First-principles data

[rev-vdW-DF2//r2SCAN+rVV10] (101)-oriented SiO₂ in the alpha-cristobalite phase with 4.9 surface F atoms per nm², etch step (*O)SiF3 + H(g) → *OH + SiF3(g) (H• breaking the last Si-O back bond, from the O side; once the site has reacted with 2 HF), 1.63 nm² slab model (remark: not checked against measurements; a better way to the gas may need less): energy required to desorb the volatile reaction product = 0.46 eV
[rev-vdW-DF2//r2SCAN+rVV10] Cl-covered Si(001)-2×1, reaction SiH4(g) + Cl* → SiH3* + HCl(g) (exchange with a surface group; the two bonds swap partners) at a surface Ge atom next to Ge, 2.36 nm² cell (remark: not checked against measurements; includes a rearrangement after desorption; other bonds change too): energy needed to release the adsorbed product into the gas phase = -0.15 eV
[rev-vdW-DF2//r2SCAN+rVV10] 2×1-reconstructed Si(100) with each dimer atom terminated by one H, reaction Si-H* + Hf(MeCp)2Me(OMe) → Si-Hf(MeCp)2(OMe)* + CH4 (ligand exchange on a hydrogen-ended surface), lateral cell area of 1.18 nm² (remark: not checked against measurements; includes a rearrangement after desorption): energy needed to release the adsorbed product into the gas phase = -0.49 eV
[RPBE//r2SCAN+rVV10] hydroxylated α-Al2O3(1-102), with 4.1 terminal OH and 4.1 bridging OH per nm², etch step *Al + *OH + HBr(g) → *Al-Br + H2O(g) (HBr turning OH into H2O), A = 1.22 nm² per surface cell (remark: not checked against measurements; a better way to the gas may need less): energy of the desorbed gaseous product relative to its adsorbed state = 0.88 eV
[r2SCAN+rVV10] AlN (10-10) surface, NH₂:Al = 1:1 and H:N = 1:1 in the top layer, NH₂ on Al and H on N, reaction N-H* + ZrCp(NMe2)3 → N-Zr(C5H5)(NMe2)2* + HNMe2 (first ligand exchange), lateral cell area of 0.93 nm² (remark: not checked against measurements; includes a rearrangement after desorption): energy needed to release the adsorbed product into the gas phase = -0.21 eV
[RPBE//r2SCAN+rVV10] amorphous Si3N4 with 4.3 NH2 and 4.3 NH per nm², etch step (*N)3Si(NH2) + HF(g) + H2O(g) → (*N)2SiF(NH2) + *NH + H2O(g) (HF breaking the Si-N back bond, with H2O as the proton's relay), at the Si that starts bonded to N at 1.73, N at 1.73, N at 1.79 and N at 1.79 Å, whose 1.79 Å bond breaks, 1.16 nm² cell (remark: not checked against measurements; a better way to the gas may need less; its edge-sharing tetrahedra may be unusually reactive; one patch of a glass that a learned potential made; one site of one small amorphous model; the surface is metastable, as it has a lower form): energy required to desorb the volatile reaction product = 0.13 eV
[rev-vdW-DF2//r2SCAN+rVV10] Ru(0001) with 8.9×10¹⁴ cm⁻² F adsorbed on the terrace, etch step *RuF3 + *F → RuF4(g) (the Ru is an adatom, and takes F from the terrace), A = 1.01 nm² per surface cell (remark: not checked against measurements; the open-shell product is less sure; the path was followed in a higher electronic state): energy of the desorbed gaseous product relative to its adsorbed state = 3.06 eV
[rev-vdW-DF2//r2SCAN+rVV10] hydroxylated m-HfO₂(-111) with 2.3 terminal and 2.3 bridging OH groups per nm², reaction O-H* + Hf(NEtMe)4 → O-Hf(NEtMe)3* + HNEtMe (first ligand exchange), lateral cell area of 1.31 nm² (remark: not checked against measurements; includes a rearrangement after desorption): energy needed to release the adsorbed product into the gas phase = -0.19 eV